Computed values

We ran HSEsol on Ga on Sn's site next to Nb on Sn's site in rutile SnO2 (P42/mnm) (in its lowest form at each charge) (remark: the supercell may bias an open shell's anisotropy; not checked against measurements) and found that its linear strain dependence of the formation energy under in-plane biaxial tension on (001), defect charge +1, Fermi level pinned at the valence band edge is 61 meV/% and its dE^f/dε under [100] uniaxial tension, charge state +1, E_F = E_V is 12 meV/%. When the complex formed by a substitutional Si impurity at the Ge site and a substitutional Ga impurity at the Ge site in tetragonal germania (ground-state structure at each charge state q) is calculated with HSE06 hybrid DFT (remark: the supercell may bias an open shell's anisotropy; not checked against measurements), the biaxial strain coefficient of the formation energy, (001) plane, tensile strain positive, charge state q = 0 is 5 meV/% and the formation energy change per unit tensile strain under [100] uniaxial stress, defect charge 0 is 1 meV/%. We ran r2SCAN meta-GGA on the complex formed by a substitutional Nb impurity at the Hf site and a substitutional Ca impurity at the Hf site in monoclinic hafnia (ground-state structure at each charge state q) (remark: the pair may not be bound; the supercell may bias an open shell's anisotropy; not checked against measurements) and found that its linear strain dependence of the formation energy under in-plane biaxial tension on (001), defect charge -3, Fermi level pinned at the valence band edge is -262 meV/% and its dE^f/dε under [100] uniaxial tension, charge state -3, E_F = E_V is -188 meV/%. When the complex formed by a substitutional Sr impurity at the Zr site and a substitutional C impurity at the O site in monoclinic zirconium dioxide (P21/c) (ground-state structure at each charge state q) is calculated with DD-r2SCAN (remark: the supercell may bias an open shell's anisotropy; not checked against measurements), the linear strain dependence of the formation energy under in-plane biaxial tension on (001), defect charge -1, Fermi level pinned at the valence band edge is -399 meV/% and the dE^f/dε under [100] uniaxial tension, charge state -1, E_F = E_V is -194 meV/%. We ran HSE06 hybrid DFT on N on O's site next to a vacancy of Sc in cubic Sc2O3 (Ia-3) (in its lowest form at each charge) (remark: not checked against measurements) and found that its minimum dE_f/dε over defect orientations for biaxial tensile strain in the (001) plane, q = +4, E_F at the VBM is -187 meV/%, its biaxial strain coefficient of the defect formation energy ((001) plane, tensile positive), highest value over all orientations, charge state +4, Fermi energy at the valence-band edge is -121 meV/%, its lowest slope of formation energy vs. tensile strain among defect orientations, uniaxial stress along [110], charge +4, Fermi level at the valence band maximum is -135 meV/% and its maximum strain derivative of the defect formation energy over orientations, uniaxial tension along [110], charge state +4, Fermi level at the VBM is -7 meV/%. We ran HSE06 hybrid DFT on the complex formed by an O vacancy and a substitutional Ca impurity at the La site in rhombohedral LAO (R-3c) (ground-state structure at each charge state q) (remark: rough, as the host's stress is far from linear; the supercell may bias an open shell's anisotropy; not checked against measurements) and found that its biaxial strain coefficient of the formation energy, (001) plane, tensile strain positive, charge state q = 0 is 55 meV/%, its minimum ∂E_form/∂ε over orientations, uniaxial tension along [100] with lateral relaxation, charge state 0 is -10 meV/% and its strain sensitivity of the defect formation energy under [100] uniaxial tensile stress, signed maximum over orientations (q = 0) is 23 meV/%. We ran r2SCAN meta-GGA on Al on Si's site next to N on O's site in HfSiO4 (I41/amd) (in its lowest form at each charge) (remark: the supercell may bias an open shell's anisotropy; not checked against measurements) and found that its linear strain dependence of the formation energy under in-plane biaxial tension on (001), defect charge +3, Fermi level pinned at the valence band edge is -184 meV/%, its lowest slope of formation energy vs. tensile strain among defect orientations, uniaxial stress along [100], charge +3, Fermi level at the valence band maximum is -116 meV/% and its maximum strain derivative of the defect formation energy over orientations, uniaxial tension along [100], charge state +3, Fermi level at the VBM is -59 meV/%. We ran DD-r2SCAN on Fe on Si's site in β-Si3N4 (P63/m) (in its lowest form at each charge) (remark: the supercell may bias an open shell's anisotropy; not checked against measurements) and found that its linear strain dependence of the formation energy under in-plane biaxial tension on (001), defect charge -1, Fermi level pinned at the valence band edge is -176 meV/%, its lowest slope of formation energy vs. tensile strain among defect orientations, uniaxial stress along [100], charge -1, Fermi level at the valence band maximum is -75 meV/% and its maximum strain derivative of the defect formation energy over orientations, uniaxial tension along [100], charge state -1, Fermi level at the VBM is -22 meV/%. When the complex formed by a substitutional S impurity at the O site and a substitutional As impurity at the Si site in α-quartz silica (P3221) (ground-state structure at each charge state q) is calculated with DD-r2SCAN (remark: the supercell may bias an open shell's anisotropy; not checked against measurements), the biaxial strain coefficient of the formation energy, (001) plane, tensile strain positive, charge state q = 0 is -110 meV/%, the minimum ∂E_form/∂ε over orientations, uniaxial tension along [100] with lateral relaxation, charge state 0 is -57 meV/% and the strain sensitivity of the defect formation energy under [100] uniaxial tensile stress, signed maximum over orientations (q = 0) is -40 meV/%. When the complex formed by a substitutional Mg impurity at the Ga site and a substitutional Fe impurity at the Ga site in β-gallium(III) oxide (ground-state structure at each charge state q) is calculated with DD-r2SCAN (remark: the supercell may bias an open shell's anisotropy; not checked against measurements), the linear strain dependence of the formation energy under in-plane biaxial tension on (001), defect charge -1, Fermi level pinned at the valence band edge is -94 meV/% and the dE^f/dε under [100] uniaxial tension, charge state -1, E_F = E_V is -25 meV/%. We ran HSE06 hybrid DFT on the complex formed by a substitutional Si impurity at the Al site and a substitutional N impurity at the O site in θ-aluminum oxide (C2/m) (ground-state structure at each charge state q) (remark: the supercell may bias an open shell's anisotropy; not checked against measurements) and found that its linear strain dependence of the formation energy under in-plane biaxial tension on (001), defect charge +1, Fermi level pinned at the valence band edge is -61 meV/% and its dE^f/dε under [100] uniaxial tension, charge state +1, E_F = E_V is -29 meV/%. We ran DD-r2SCAN on the complex formed by a substitutional N impurity at the O site and a substitutional Al impurity at the Mg site in rocksalt magnesium oxide (ground-state structure at each charge state q) (remark: the pair may not be bound; the supercell may bias an open shell's anisotropy; not checked against measurements) and found that its minimum dE_f/dε over defect orientations for biaxial tensile strain in the (001) plane, q = +2, E_F at the VBM is -65 meV/%, its biaxial strain coefficient of the defect formation energy ((001) plane, tensile positive), highest value over all orientations, charge state +2, Fermi energy at the valence-band edge is -36 meV/%, its lowest slope of formation energy vs. tensile strain among defect orientations, uniaxial stress along [110], charge +2, Fermi level at the valence band maximum is -30 meV/% and its maximum strain derivative of the defect formation energy over orientations, uniaxial tension along [110], charge state +2, Fermi level at the VBM is -17 meV/%. When the complex formed by a substitutional Y impurity at the Ca site and a substitutional Na impurity at the Ca site in calcium fluoride (Fm-3m) (ground-state structure at each charge state q) is calculated with r2SCAN meta-GGA (remark: the supercell may bias an open shell's anisotropy; not checked against measurements), the minimum dE_f/dε over defect orientations for biaxial tensile strain in the (001) plane, q = +1, E_F at the VBM is -67 meV/%, the biaxial strain coefficient of the defect formation energy ((001) plane, tensile positive), highest value over all orientations, charge state +1, Fermi energy at the valence-band edge is 13 meV/%, the lowest slope of formation energy vs. tensile strain among defect orientations, uniaxial stress along [110], charge +1, Fermi level at the valence band maximum is -22 meV/% and the maximum strain derivative of the defect formation energy over orientations, uniaxial tension along [110], charge state +1, Fermi level at the VBM is 3 meV/%. When the complex formed by a substitutional Ti impurity at the Hf site and a substitutional Sr impurity at the Hf site in HZO (Pc) (ordered alloy, lowest-energy configuration for each charge state) is calculated with r2SCAN meta-GGA (remark: the pair may not be bound; the supercell may bias an open shell's anisotropy; not checked against measurements), the linear strain dependence of the formation energy under in-plane biaxial tension on (001), defect charge -3, Fermi level pinned at the valence band edge is -240 meV/% and the dE^f/dε under [100] uniaxial tension, charge state -3, E_F = E_V is -28 meV/%.